With ωB97M-V/SMD//B3LYP-D4 with 12 explicit outer waters, we obtain for the aqueous equilibrium [TeO(OH)5]⁻ + C3H4O4 ⇌ [Te(C3H2O4)(OH)5]⁻ + H2O (ligand, in any protonation state: malonate) (remark: not checked against measurements, and ωB97M-V/SMD's mean absolute error on binding constants is 1.8 log units) a base-10 logarithm of the equilibrium constant at 25 °C of -0.7 and a standard free energy of reaction (ΔG°_r, 25 °C) of 4.0 kJ/mol.
With ωB97X-D3(BJ), we obtain for the transition state of the gas-phase reaction HfCpCl3 + Si(OCH3)(OSiH3)3 → Hf(OSi(OSiH3)3)CpCl2 + CH3Cl (singlet path; second reactant: a molecular model of a methoxy group; surface modeled: silica) a Hf···Cl separation in the bond undergoing cleavage of 2.53 angstrom, a Mayer bond order of the breaking Hf–Cl bond of 0.62, a C···O separation in the bond undergoing cleavage of 2.16 angstrom, a Mayer bond order of the breaking C–O bond of 0.26, a forming Hf–O bond length of 2.10 angstrom and a Mayer bond order (MBO) of the Hf–O bond being formed of 0.56.
Calculations on the reaction Hf(C2H5)2* + 2 F* → Hf vacancy + HfF2(C2H5)2(g) at a top Hf atom (originally bonded to 5 F and 1 O) on amorphous HfO2 with 6.7 F/nm² (1.19 nm² supercell) with r2SCAN+rVV10 (remark: not checked against measurements; a state may be metastable; one patch of a glass that a learned potential made; the surface is metastable, as it has a lower form) yield a desorption energy (E_des) of the etch product of 4.10 eV.
Calculations on the model's 17 Hf atoms bonded to six O in the amorphous HfO2 in a stack of HfO2/SiO2 on Si(001) (model 2) with PBEsol on HSE06 geometries (remark: atoms' shifts narrowly missed their lab check; one small model of the interface; the frozen core made Hf's shifts 21% too large in test molecules) yield an average initial-state Hf 4f core-level shift relative to the mean binding energy inside the amorphous HfO2 of -0.07 eV, a minimum Hf 4f binding energy shift without final-state screening, measured from the average line inside the amorphous HfO2 of -0.67 eV and a maximum Hf 4f binding-energy shift in the initial-state approximation, referenced to the mean in the amorphous HfO2 interior of 0.58 eV.
Calculations on the reaction Ir(acac)(CO)2* → Ir(acac)(CO)* + CO* on Ir(111) precovered with 7.4 Si per nm² (1.61 nm² cell, acac: acetylacetonate) with harmonic transition-state theory on r2SCAN+rVV10//rev-vdW-DF2 (remark: the same calculation in rev-vdW-DF2 missed its lab check on clean surfaces' barriers; only an estimate, as no saddle converged; may be too fast, as any rise to the separated fragments isn't counted) yield a log₁₀ of the forward rate constant k_f (s⁻¹) at 200 °C of 6.7, a log₁₀ of the forward rate constant k_f (s⁻¹) at 300 °C of 7.9, a log₁₀ of the forward rate constant k_f (s⁻¹) at 400 °C of 8.8 and a log10 of the fraction of gas-phase collisions with the surface that lead to reaction at 300 °C of 0.0.
With B2GP-PLYP-D3(BJ)//ωB97X-D3(BJ), we obtain for the gas-phase ion-pair formation e⁻ + RuCpCl(CO) → RuCl(CO)⁻ + Cp⁺ + e⁻ (remark: not checked against measurements) a thermodynamic threshold (T = 0 K) of 9.94 eV.
Calculations on the aqueous cleavage of the Si-O bond of Si(CH3)-O at a corner of the cage Si4O6, whose other corners bear H (a cluster model of a low-k organosilicate) by F⁻ (3 added explicit waters, c(etchant) = 1 mol/L, along the associative path) with ωB97M-V/C-PCM//B3LYP-D4 (remark: this method missed its lab check) yield a ΔG of the reactant complex vs. separated reactants (25 °C) of 43.6 kJ/mol, a relative Gibbs energy of TS1 (Si-F formation, 25 °C, separated reactants taken as zero) of 47.3 kJ/mol, a G_rel of the intermediate (adduct, 25 °C, separated reactants as reference) of 24.9 kJ/mol, a ΔG(isolated reactants → transition state 2) for cleavage of the Si–O bond at 25 °C of 32.4 kJ/mol and a free energy of the product complex with respect to the isolated reactants at 25 °C of -32.7 kJ/mol.
Calculations on an isolated neutral S–La atom pair (lowest state found, referenced to the free atoms) with scalar-relativistic MP2 (remark: not checked against measurements) yield a pair potential V(r) at r = 1.5 Å of 18.61 eV, a pair potential V(r) at r = 1.6 Å of 10.28 eV, a pair potential V(r) at r = 1.8 Å of 0.563 eV, a pair potential V(r) at r = 2 Å of -3.939 eV and a pair potential V(r) at r = 2.2 Å of -5.709 eV.
With ωB97M-V/SMD//B3LYP-D4, we obtain for the first intermediate in the aqueous cleavage of the Ge-O bond of Ge(OH)3-OSiH3 (a cluster model of SiGe's oxide) by acid hydrolysis with H3O⁺ (3 further explicit waters, etchant at 1 mol/L, associative path; at this point: adduct) a bond order (Wiberg) of the Ge–O linkage to the departing fragment of 0.65, an intrinsic atomic orbital partial charge on the central germanium atom of 1.75 e and an IAO partial charge of the leaving oxygen atom of -1.00 e.
With scalar-relativistic Hartree-Fock, we obtain for an isolated neutral Ag–Sb atom pair (different orbitals for different spins, lowest state found) (remark: unlike r2SCAN's) a net number of unpaired spins at a separation of 0.5 Å of 2 and a net number of unpaired spins at a separation of 0.7 Å of 2.
Calculations on the gas-phase dissociative ionization e⁻ + SiF3(NHMe) → SiF3 + NHMe⁺ (rearranged) + 2 e⁻ with PBE0-D3(BJ)//ωB97X-D3(BJ) (remark: not checked against measurements) yield a thermodynamic threshold (T = 0 K) of 10.69 eV.
Calculations on substitutional H on the O site in rhombohedral IGZO (ZnInGaO4) (R3m) (ordered crystal model, O site in a 1 Ga/3 Zn coordination shell, defect charge q = +1, N_def = 1×10^20 cm^-3, phonon-electron scattering omitted) with PBEsol (partly with r2SCAN force constants) + T-matrix and Boltzmann transport (remark: the same calculation in r2SCAN missed its lab check on dopants that give free carriers; the defect's scattering is probably a little low; the real, disordered material conducts heat much less well) yield a phonon thermal conductivity normal to the c-axis at 300 K of 20.8 W/(m K) and a lattice thermal conductivity along the c axis at 300 K of 16.4 W/(m K).